DFT (r2SCAN) gives neutral platinum on the arsenic site (5-fold site) in tetragonal BaPtAuAs₂ [P4/nmm] (supercell of 30 atoms) an average displacement of first-nearest-neighbor atoms away from the defect site of 0.134 Å and a maximum host-atom displacement of 0.152 Å.
DFT-PBEsol predicts that neutral manganese on the nickel site in Heusler MnNi₂Sb (supercell of 32 atoms) has an average displacement of first-nearest-neighbor atoms away from the defect site of 0.003 Å and a maximum host-atom displacement of 0.024 Å.
DFT (r2SCAN) gives a neutral In vacancy (site 2 of 4) in In2GaAs3 [Pm] (24-atom cell) an average displacement of first-nearest-neighbor atoms away from the defect site of -0.168 Å and a maximum host-atom displacement of 0.364 Å.
DFT-PBEsol predicts that a neutral vacant cobalt site (next to 4 Co and 8 Mn) in tetragonal Mn₃Co₄Pt [P4mm] (supercell of 32 atoms) (remark: doubtful) has an average displacement of first-nearest-neighbor atoms away from the defect site of -0.022 Å and a maximum host-atom displacement of 0.040 Å.
DFT (r2SCAN) gives a neutral vacant silver site in tetragonal KAgSe [P4/nmm] (supercell of 24 atoms) an average displacement of first-nearest-neighbor atoms away from the defect site of 0.013 Å and a maximum host-atom displacement of 0.146 Å.
DFT (r2SCAN) gives a neutral vacant palladium site in tetragonal Sc₃RuPd₂ [P4/mmm] (supercell of 24 atoms) an average displacement of first-nearest-neighbor atoms away from the defect site of -0.008 Å and a maximum host-atom displacement of 0.094 Å.
DFT-PBEsol predicts that a neutral vacant tellurium site in trigonal SnGe₅Se₅Te [P3m1] (supercell of 48 atoms) has an average displacement of first-nearest-neighbor atoms away from the defect site of -0.233 Å and a maximum host-atom displacement of 0.802 Å.
DFT-PBEsol predicts that a neutral vacant erbium site in cubic ErPd₃S₄ [Pm-3n] (supercell of 32 atoms) has an average displacement of first-nearest-neighbor atoms away from the defect site of 0.090 Å and a maximum host-atom displacement of 0.090 Å.
DFT (r2SCAN) predicts that neutral aluminum on the ruthenium site in tetragonal Mo₅RuAl₂ [P-4m2] (supercell of 32 atoms) has an average displacement of first-nearest-neighbor atoms away from the defect site of -0.003 Å and a maximum host-atom displacement of 0.033 Å.
DFT (r2SCAN) gives a neutral S vacancy (next to 1 Cu, 2 Mg and 1 Sn) in MgCuSnS4 [Imma] (28-atom cell) an average displacement of first-nearest-neighbor atoms away from the defect site of 0.391 Å and a maximum host-atom displacement of 0.735 Å.
DFT (r2SCAN) predicts that neutral phosphorus on the copper site in tetragonal YCu₄P₂ [P4₂/mnm] (supercell of 28 atoms) has an average displacement of first-nearest-neighbor atoms away from the defect site of 0.070 Å and a maximum host-atom displacement of 0.514 Å.
DFT (r2SCAN) gives a neutral Ga vacancy (5-fold site) in SrAu2Ga2 [P4/nmm] (30-atom cell) an average displacement of first-nearest-neighbor atoms away from the defect site of -0.089 Å and a maximum host-atom displacement of 0.340 Å.